{"compound": "Cd4PbS5", "space_group": "R3m", "method": "PBEsol", "ΔEf [eV/atom]": -0.56}
{"compound": "Ta3Co2Rh3", "space_group": "#65", "method": "SevenNet-0 (machine-learned potential)", "ΔEf [eV/atom]": -0.36}
{"compound": "SrMg6Al2", "space_group": "P4/mmm", "method": "r2SCAN", "ΔEf [eV/atom]": -0.08}
{"compound": "HfTiZn2", "space_group": "#99", "method": "PET-MAD-S 1.6 (machine-learned potential)", "ΔEf [eV/atom]": -0.15}
{"compound": "W3Ag", "space_group": "#65", "method": "vdW-DF-cx", "ΔEf [eV/atom]": 0.31}
{"compound": "K2MgH4", "space_group": "I4/mmm", "method": "HSE06", "ΔEf [eV/atom]": -0.29}
{"compound": "LaAgSb", "space_group": "#109", "method": "HSE06", "remark": "doubtful: it includes the strain energy of another functional's geometry", "ΔEf [eV/atom]": -0.87}
{"compound": "Pb2Sn2CdTe5", "space_group": "#156", "method": "PBEsol", "ΔEf [eV/atom]": -0.32}
{"compound": "MgScSe2", "space_group": "#166", "method": "vdW-DF3-opt2", "ΔEf [eV/atom]": -1.42}
{"compound": "CaCuBN", "space_group": "#129", "method": "rMS-RPBEl", "remark": "doubtful: it includes the strain energy of another functional's geometry", "ΔEf [eV/atom]": -0.56}
{"compound": "Sn2Cd2Se3Te", "space_group": "Pm", "method": "AM05", "ΔEf [eV/atom]": -0.35}
{"compound": "Rb2AuCuSe2", "space_group": "#12", "method": "r2SCAN", "ΔEf [eV/atom]": -0.85}